We ran DD-r2SCANH on a neutral Tl vacancy in FrTl2F7 (Cmmm) (30-atom cell) (remark: doubtful) and found that its calculated widest gap near the Fermi level is 4.558 eV.